Relaxed structures from a DFT study of SiH3 adsorbed on Ir(211) precovered with 12.8 F per nm²

They can include metastable forms and reference structures, such as a clean host or a free molecule. Learned potentials proposed many of the starting structures, and made any amorphous part.

A slab (F14H3Ir72Si), relaxed in rev-vdW-DF2 with the first 36 atoms held:
90
Lattice="10.5678 0 0 -2.1136 10.3543 0 0 0 25" pbc="T T F"
Ir 9.511 0.863 6
Ir 7.397 2.589 6
Ir 5.284 4.314 6
Ir 3.17 6.04 6
Ir 1.057 7.766 6
Ir -1.057 9.492 6
Ir 3.523 0 6.788
Ir 1.409 1.726 6.788
Ir -0.705 3.451 6.788
Ir 7.75 5.177 6.788
Ir 5.636 6.903 6.788
Ir 3.523 8.629 6.788
Ir 5.988 0.863 7.575
Ir 3.875 2.589 7.575
Ir 1.761 4.314 7.575
Ir -0.352 6.04 7.575
Ir 8.102 7.766 7.575
Ir 5.988 9.492 7.575
Ir 0 0 8.363
Ir 8.454 1.726 8.363
Ir 6.341 3.451 8.363
Ir 4.227 5.177 8.363
Ir 2.114 6.903 8.363
Ir 0 8.629 8.363
Ir 2.466 0.863 9.151
Ir 0.352 2.589 9.151
Ir 8.806 4.314 9.151
Ir 6.693 6.04 9.151
Ir 4.579 7.766 9.151
Ir 2.466 9.492 9.151
Ir 7.045 0 9.938
Ir 4.932 1.726 9.938
Ir 2.818 3.451 9.938
Ir 0.705 5.177 9.938
Ir -1.409 6.903 9.938
Ir 7.045 8.629 9.938
Ir 9.494 0.847 10.737
Ir 7.389 2.57 10.734
Ir 5.277 4.301 10.731
Ir 3.172 6.022 10.707
Ir 1.035 7.763 10.712
Ir -1.068 9.482 10.732
Ir 1.383 1.727 11.478
Ir 9.844 3.43 11.52
Ir 7.742 5.172 11.509
Ir 5.628 6.894 11.516
Ir 3.499 8.596 11.519
Ir 1.419 10.326 11.484
Ir 5.96 0.848 12.307
Ir 3.892 2.599 12.254
Ir 1.763 4.308 12.296
Ir -0.346 6.015 12.295
Ir 8.087 7.757 12.298
Ir 5.957 9.472 12.307
Ir 2.093 6.873 13.026
Ir 0.015 0.036 13.097
Ir 8.459 1.737 13.082
Ir 6.385 3.496 13.057
Ir 4.258 5.212 13.053
Ir 0.013 8.647 13.083
Ir 2.462 0.861 13.736
Ir 0.372 2.621 13.81
Ir 8.849 4.36 13.812
Ir 6.73 6.088 13.822
Ir 4.577 7.791 13.83
Ir 2.478 9.471 13.827
Ir 0.779 5.224 14.577
Ir 9.157 6.86 14.57
Ir 6.997 8.591 14.575
Ir 4.844 10.292 14.59
Ir 4.822 1.577 14.727
Ir 2.712 3.357 14.711
F 6.121 3.12 15.103
F 4.013 4.88 15.116
F 8.236 1.455 15.166
F -0.261 8.453 15.213
F 8.27 10.103 15.208
F 6.38 5.628 15.642
F 4.172 7.322 15.642
F 0.079 2.231 15.711
F 8.566 3.948 15.661
F 2.096 9.004 15.679
Si 2.818 1.362 15.964
H 4.916 1.191 16.29
H 2.295 3.389 16.27
F 1.052 5.673 16.39
F 8.917 6.542 16.419
F 6.766 8.283 16.424
F 4.655 9.996 16.466
H 2.46 0.944 17.338

A slab (F14H3Ir72Si), relaxed in rev-vdW-DF2 with the first 36 atoms held:
90
Lattice="10.5678 0 0 -2.1136 10.3543 0 0 0 25" pbc="T T F"
Ir 9.511 0.863 6
Ir 7.397 2.589 6
Ir 5.284 4.314 6
Ir 3.17 6.04 6
Ir 1.057 7.766 6
Ir -1.057 9.492 6
Ir 3.523 0 6.788
Ir 1.409 1.726 6.788
Ir -0.705 3.451 6.788
Ir 7.75 5.177 6.788
Ir 5.636 6.903 6.788
Ir 3.523 8.629 6.788
Ir 5.988 0.863 7.575
Ir 3.875 2.589 7.575
Ir 1.761 4.314 7.575
Ir -0.352 6.04 7.575
Ir 8.102 7.766 7.575
Ir 5.988 9.492 7.575
Ir 0 0 8.363
Ir 8.454 1.726 8.363
Ir 6.341 3.451 8.363
Ir 4.227 5.177 8.363
Ir 2.114 6.903 8.363
Ir 0 8.629 8.363
Ir 2.466 0.863 9.151
Ir 0.352 2.589 9.151
Ir 8.806 4.314 9.151
Ir 6.693 6.04 9.151
Ir 4.579 7.766 9.151
Ir 2.466 9.492 9.151
Ir 7.045 0 9.938
Ir 4.932 1.726 9.938
Ir 2.818 3.451 9.938
Ir 0.705 5.177 9.938
Ir -1.409 6.903 9.938
Ir 7.045 8.629 9.938
Ir 9.498 0.85 10.723
Ir 7.377 2.57 10.726
Ir 5.269 4.296 10.722
Ir 3.167 6.022 10.707
Ir 1.047 7.754 10.685
Ir -1.08 9.485 10.701
Ir 1.403 1.705 11.495
Ir 9.847 3.463 11.487
Ir 7.734 5.178 11.505
Ir 5.626 6.899 11.5
Ir 3.492 8.622 11.497
Ir 1.386 10.328 11.505
Ir 3.893 2.558 12.292
Ir 1.799 4.316 12.313
Ir -0.362 6.059 12.312
Ir 8.088 7.774 12.306
Ir 5.938 9.509 12.29
Ir 5.967 0.852 12.363
Ir 8.48 1.783 13.041
Ir 6.382 3.512 13.043
Ir 4.259 5.22 13.029
Ir 2.09 6.877 13.006
Ir -0.025 8.608 13.016
Ir 0.022 0.022 13.053
Ir 2.467 0.842 13.805
Ir 0.317 2.574 13.815
Ir 8.815 4.354 13.799
Ir 6.728 6.103 13.804
Ir 4.547 7.774 13.791
Ir 2.423 9.461 13.807
Ir 4.816 1.609 14.613
Ir -1.429 7.026 14.606
Ir 6.951 8.581 14.553
Ir 4.83 10.209 14.62
Ir 2.729 3.357 14.701
Ir 0.735 5.197 14.658
F 8.222 1.424 15.132
F 6.126 3.157 15.083
F 4.026 4.876 15.097
H -0.284 1.977 15.24
F 8.232 10.051 15.204
F 6.375 5.684 15.642
F 0.467 7.009 15.619
F 4.109 7.308 15.608
F 2.029 9.004 15.632
F 2.087 0.442 15.683
F 8.551 3.951 15.692
Si 0.852 3.177 16.022
F 5.859 0.672 16.206
H 0.135 4.739 16.181
F 5.915 9.202 16.22
F 3.812 2.486 16.267
F 8.625 6.96 16.445
H 0.683 2.676 17.405

A slab (F14H3Ir72Si), relaxed in rev-vdW-DF2 with the first 36 atoms held:
90
Lattice="10.5678 0 0 -2.1136 10.3543 0 0 0 25" pbc="T T F"
Ir 9.511 0.863 6
Ir 7.397 2.589 6
Ir 5.284 4.314 6
Ir 3.17 6.04 6
Ir 1.057 7.766 6
Ir -1.057 9.492 6
Ir 3.523 0 6.788
Ir 1.409 1.726 6.788
Ir -0.705 3.451 6.788
Ir 7.75 5.177 6.788
Ir 5.636 6.903 6.788
Ir 3.523 8.629 6.788
Ir 5.988 0.863 7.575
Ir 3.875 2.589 7.575
Ir 1.761 4.314 7.575
Ir -0.352 6.04 7.575
Ir 8.102 7.766 7.575
Ir 5.988 9.492 7.575
Ir 0 0 8.363
Ir 8.454 1.726 8.363
Ir 6.341 3.451 8.363
Ir 4.227 5.177 8.363
Ir 2.114 6.903 8.363
Ir 0 8.629 8.363
Ir 2.466 0.863 9.151
Ir 0.352 2.589 9.151
Ir 8.806 4.314 9.151
Ir 6.693 6.04 9.151
Ir 4.579 7.766 9.151
Ir 2.466 9.492 9.151
Ir 7.045 0 9.938
Ir 4.932 1.726 9.938
Ir 2.818 3.451 9.938
Ir 0.705 5.177 9.938
Ir -1.409 6.903 9.938
Ir 7.045 8.629 9.938
Ir 9.487 0.836 10.743
Ir 7.388 2.572 10.736
Ir 5.277 4.298 10.729
Ir 3.157 6.028 10.729
Ir 1.039 7.748 10.739
Ir -1.065 9.479 10.731
Ir 1.378 1.728 11.479
Ir 9.847 3.431 11.521
Ir 7.746 5.163 11.517
Ir 5.641 6.884 11.48
Ir 3.494 8.618 11.484
Ir 1.413 10.327 11.48
Ir 3.885 2.595 12.247
Ir 5.973 0.854 12.305
Ir 1.764 4.297 12.298
Ir -0.364 6.015 12.301
Ir 8.083 7.753 12.298
Ir 5.983 9.499 12.296
Ir 0.03 0.023 13.081
Ir 8.472 1.753 13.08
Ir 6.362 3.491 13.053
Ir 4.264 5.218 13.051
Ir 2.132 6.916 13.08
Ir 0.009 8.646 13.087
Ir 2.465 0.867 13.738
Ir 0.378 2.618 13.826
Ir 8.846 4.352 13.831
Ir 6.71 6.088 13.822
Ir 4.6 7.804 13.762
Ir 2.489 9.491 13.823
Ir 0.687 5.115 14.585
Ir 9.122 6.859 14.571
Ir 6.955 8.558 14.579
Ir 4.831 10.248 14.597
Ir 4.837 1.588 14.711
Ir 2.736 3.351 14.703
F 8.238 1.419 15.145
F 6.122 3.132 15.108
F 3.968 4.944 15.128
F 1.973 6.634 15.191
F -0.246 8.423 15.206
F 8.261 10.062 15.177
F 0.099 2.14 15.704
F 8.485 3.914 15.655
F 6.324 5.645 15.65
F 2.1 9.104 15.706
Si 2.84 1.349 15.963
H 4.915 1.202 16.278
H 2.352 3.318 16.278
F 8.88 6.566 16.422
F 6.759 8.288 16.447
F 0.44 4.855 16.457
F 4.65 9.999 16.488
H 2.493 0.926 17.339

A slab (F14H3Ir72Si), relaxed in rev-vdW-DF2 with the first 36 atoms held:
90
Lattice="10.5678 0 0 -2.1136 10.3543 0 0 0 25" pbc="T T F"
Ir 9.511 0.863 6
Ir 7.397 2.589 6
Ir 5.284 4.314 6
Ir 3.17 6.04 6
Ir 1.057 7.766 6
Ir -1.057 9.492 6
Ir 3.523 0 6.788
Ir 1.409 1.726 6.788
Ir -0.705 3.451 6.788
Ir 7.75 5.177 6.788
Ir 5.636 6.903 6.788
Ir 3.523 8.629 6.788
Ir 5.988 0.863 7.575
Ir 3.875 2.589 7.575
Ir 1.761 4.314 7.575
Ir -0.352 6.04 7.575
Ir 8.102 7.766 7.575
Ir 5.988 9.492 7.575
Ir 0 0 8.363
Ir 8.454 1.726 8.363
Ir 6.341 3.451 8.363
Ir 4.227 5.177 8.363
Ir 2.114 6.903 8.363
Ir 0 8.629 8.363
Ir 2.466 0.863 9.151
Ir 0.352 2.589 9.151
Ir 8.806 4.314 9.151
Ir 6.693 6.04 9.151
Ir 4.579 7.766 9.151
Ir 2.466 9.492 9.151
Ir 7.045 0 9.938
Ir 4.932 1.726 9.938
Ir 2.818 3.451 9.938
Ir 0.705 5.177 9.938
Ir -1.409 6.903 9.938
Ir 7.045 8.629 9.938
Ir 9.492 0.841 10.732
Ir 7.376 2.566 10.721
Ir 5.27 4.292 10.725
Ir 3.175 6.013 10.703
Ir 1.034 7.756 10.693
Ir -1.078 9.476 10.729
Ir 1.394 1.732 11.494
Ir 9.85 3.442 11.503
Ir 7.74 5.168 11.496
Ir 5.63 6.898 11.508
Ir 3.511 8.588 11.472
Ir 1.389 10.345 11.46
Ir 6.009 0.849 12.284
Ir 1.751 4.331 12.301
Ir -0.353 6.041 12.314
Ir 8.089 7.776 12.332
Ir 3.88 2.6 12.352
Ir 5.974 9.487 12.368
Ir 0.034 0.05 13.049
Ir 8.493 1.778 13.046
Ir 6.385 3.503 13.046
Ir 4.245 5.224 13.033
Ir 2.095 6.887 13.03
Ir 0.031 8.645 13.034
Ir 2.458 9.464 13.73
Ir 0.382 2.629 13.788
Ir 8.824 4.355 13.784
Ir 6.71 6.064 13.799
Ir 4.529 7.771 13.808
Ir 2.466 0.796 13.85
Ir 4.848 1.559 14.581
Ir 0.719 5.241 14.583
Ir 9.135 6.867 14.591
Ir 6.955 8.502 14.627
Ir 4.766 10.232 14.614
Ir 2.801 3.248 14.726
F 8.184 1.434 15.078
F 6.087 3.122 15.094
F 4.068 4.801 15.086
F 8.224 10.092 15.134
F -0.061 8.365 15.213
H 1.958 0.113 15.298
F -0.065 2.29 15.64
F 8.497 3.964 15.633
F 6.366 5.63 15.638
F 4.005 7.329 15.627
F 1.781 4.413 16.161
F -0.314 5.964 16.209
F 8.039 7.629 16.216
F 5.848 9.309 16.194
F 5.82 0.669 16.261
Si 2.602 1.434 16.264
H 3.673 0.721 17.013
H 1.431 1.674 17.142

A slab (F14H3Ir72Si), relaxed in rev-vdW-DF2 with the first 36 atoms held:
90
Lattice="10.5678 0 0 -2.1136 10.3543 0 0 0 25" pbc="T T F"
Ir 9.511 0.863 6
Ir 7.397 2.589 6
Ir 5.284 4.314 6
Ir 3.17 6.04 6
Ir 1.057 7.766 6
Ir -1.057 9.492 6
Ir 3.523 0 6.788
Ir 1.409 1.726 6.788
Ir -0.705 3.451 6.788
Ir 7.75 5.177 6.788
Ir 5.636 6.903 6.788
Ir 3.523 8.629 6.788
Ir 5.988 0.863 7.575
Ir 3.875 2.589 7.575
Ir 1.761 4.314 7.575
Ir -0.352 6.04 7.575
Ir 8.102 7.766 7.575
Ir 5.988 9.492 7.575
Ir 0 0 8.363
Ir 8.454 1.726 8.363
Ir 6.341 3.451 8.363
Ir 4.227 5.177 8.363
Ir 2.114 6.903 8.363
Ir 0 8.629 8.363
Ir 2.466 0.863 9.151
Ir 0.352 2.589 9.151
Ir 8.806 4.314 9.151
Ir 6.693 6.04 9.151
Ir 4.579 7.766 9.151
Ir 2.466 9.492 9.151
Ir 7.045 0 9.938
Ir 4.932 1.726 9.938
Ir 2.818 3.451 9.938
Ir 0.705 5.177 9.938
Ir -1.409 6.903 9.938
Ir 7.045 8.629 9.938
Ir 9.495 0.848 10.739
Ir 7.39 2.566 10.737
Ir 5.276 4.305 10.726
Ir 3.15 6.029 10.737
Ir 1.046 7.747 10.739
Ir -1.075 9.469 10.738
Ir 1.379 1.726 11.479
Ir 9.847 3.427 11.524
Ir 7.757 5.157 11.48
Ir 5.616 6.906 11.48
Ir 3.502 8.608 11.524
Ir 1.416 10.325 11.479
Ir 3.886 2.602 12.244
Ir 5.968 0.854 12.298
Ir 1.757 4.293 12.298
Ir -0.364 6.019 12.304
Ir 8.105 7.77 12.284
Ir 5.97 9.476 12.304
Ir 0.026 0.027 13.082
Ir 8.46 1.74 13.088
Ir 6.366 3.503 13.053
Ir 4.273 5.212 13.053
Ir 2.127 6.911 13.088
Ir 0.022 8.659 13.082
Ir 2.475 0.873 13.74
Ir 0.375 2.609 13.828
Ir 8.824 4.357 13.826
Ir 6.729 6.083 13.762
Ir 4.618 7.791 13.826
Ir 2.482 9.517 13.828
Ir 0.665 5.095 14.585
Ir 9.088 6.827 14.577
Ir 6.986 8.543 14.577
Ir 4.859 10.298 14.585
Ir 4.855 1.621 14.702
Ir 2.732 3.355 14.703
F 6.101 3.204 15.133
F 4.034 4.892 15.133
F 8.253 1.451 15.173
F 1.885 6.65 15.173
F -0.26 8.4 15.178
F 8.282 10.054 15.178
F 0.099 2.133 15.706
F 8.439 3.941 15.662
F 4.288 7.33 15.662
F 2.071 9.152 15.706
Si 2.865 1.351 15.963
H 4.915 1.222 16.27
H 2.325 3.339 16.269
F 8.881 6.565 16.445
F 6.77 8.288 16.445
F 0.421 4.834 16.459
F 4.652 10.008 16.459
H 2.524 0.935 17.343

A slab (F14Ir72), relaxed in rev-vdW-DF2 with the first 36 atoms held:
86
Lattice="10.5678 0 0 -2.1136 10.3543 0 0 0 25" pbc="T T F"
Ir 9.511 0.863 6
Ir 7.397 2.589 6
Ir 5.284 4.314 6
Ir 3.17 6.04 6
Ir 1.057 7.766 6
Ir -1.057 9.492 6
Ir 3.523 0 6.788
Ir 1.409 1.726 6.788
Ir -0.705 3.451 6.788
Ir 7.75 5.177 6.788
Ir 5.636 6.903 6.788
Ir 3.523 8.629 6.788
Ir 5.988 0.863 7.575
Ir 3.875 2.589 7.575
Ir 1.761 4.314 7.575
Ir -0.352 6.04 7.575
Ir 8.102 7.766 7.575
Ir 5.988 9.492 7.575
Ir 0 0 8.363
Ir 8.454 1.726 8.363
Ir 6.341 3.451 8.363
Ir 4.227 5.177 8.363
Ir 2.114 6.903 8.363
Ir 0 8.629 8.363
Ir 2.466 0.863 9.151
Ir 0.352 2.589 9.151
Ir 8.806 4.314 9.151
Ir 6.693 6.04 9.151
Ir 4.579 7.766 9.151
Ir 2.466 9.492 9.151
Ir 7.045 0 9.938
Ir 4.932 1.726 9.938
Ir 2.818 3.451 9.938
Ir 0.705 5.177 9.938
Ir -1.409 6.903 9.938
Ir 7.045 8.629 9.938
Ir 9.487 0.846 10.727
Ir 7.375 2.57 10.731
Ir 5.269 4.295 10.734
Ir 3.164 6.011 10.706
Ir 1.051 7.758 10.676
Ir -1.082 9.48 10.714
Ir 1.413 1.699 11.469
Ir 9.843 3.45 11.47
Ir 7.724 5.176 11.511
Ir 5.624 6.893 11.512
Ir 3.5 8.605 11.506
Ir 1.392 10.322 11.51
Ir 3.895 2.555 12.305
Ir 1.8 4.324 12.301
Ir -0.367 6.052 12.268
Ir 5.968 9.497 12.337
Ir 5.978 0.841 12.362
Ir 8.102 7.781 12.359
Ir 2.093 6.886 13.015
Ir -0.01 8.603 13.019
Ir 0.033 0.068 13.052
Ir 8.504 1.789 13.056
Ir 6.39 3.499 13.064
Ir 4.273 5.222 13.071
Ir 0.394 2.638 13.747
Ir 2.458 0.855 13.805
Ir 8.852 4.339 13.785
Ir 6.72 6.086 13.812
Ir 4.543 7.771 13.808
Ir 2.421 9.448 13.813
Ir 0.758 5.165 14.522
Ir 4.809 1.592 14.627
Ir 2.673 3.373 14.599
Ir -1.275 6.914 14.581
Ir 6.935 8.588 14.623
Ir 4.828 10.23 14.626
F 8.229 1.475 15.109
F 6.102 3.161 15.101
F 3.961 4.885 15.139
F 8.161 10.218 15.114
F 2.083 0.362 15.635
F 4.127 7.319 15.629
F 1.962 8.895 15.603
F 8.653 4.021 15.683
F 6.441 5.68 15.665
F 0.008 6.209 16.137
F 8.227 7.765 16.116
F 5.822 0.675 16.218
F 3.621 2.478 16.191
F 5.866 9.301 16.25
